According to HSE, GdI$_{3}$O$_{9}$ [P2$_{1}$/c, monoclinic] has a calculated band gap of 5.3 eV.
At the PET-OMat-S (machine-learned potential) level, alpha-Li$_{3}$N (+1.2% biaxial strain parallel to (0001)) shows an elastic strain energy of 1.505 meV/atom and a direction-averaged in-plane stress σ$_{ip}$ (positive for tension) of 1.784 GPa.
According to MACE-MPA-0 (machine-learned potential), Cu$_{3}$Rh$_{5}$ [Cmmm, orthorhombic] has a volume of 13 Å³/atom.
At the SevenNet-l3i5 (machine-learned potential) level, SiGeS$_{4}$ [I$\bar{4}$, tetragonal] (-3% biaxial strain parallel to (100)) shows a volume of 23 Å³/atom.
According to LDA+U, double perovskite TaCrSr$_{2}$O$_{6}$ (ferromagnetic configuration) has a highest spin moment of any atom of 2.760 μB.
At the WC level, Al$_{5}$Ag$_{2}$Ti [I4/mmm, tetragonal] shows a mean density of states in a window of roughly ±0.2 eV centred on E$_{F}$ of 0.258 states/eV per atom.
At the r²SCAN level, Rb2LiPF6 [Fm-3m] shows a volume of 14 Å³/atom.
At the GGA-PBEsol level, CaOF [C2/m] shows an effective mass of electrons of 1.29 m0.
According to optB86b-vdW, C$_{16}$H$_{22}$Br$_{6}$F$_{2}$P$_{2}$Sn [P$\bar{1}$, triclinic] (remark: doubtful: it includes the strain energy of another functional's geometry) has an E$_{form}$ of -0.3 eV/atom.
According to MACE-MPA-0 (machine-learned potential), CdSn$_{3}$S$_{4}$ [Pm$\bar{3}$m, cubic] has a volume of 24 Å³/atom.
According to HSE, Hg$_{3}$Cd$_{3}$Mg$_{2}$Se$_{2}$Te$_{6}$ [P1, triclinic] has a calculated minimum direct energy gap of 0.956 eV.
At the GGA-PBEsol level, Zn7Al [Fm-3m] shows a volume of 14 Å³/atom.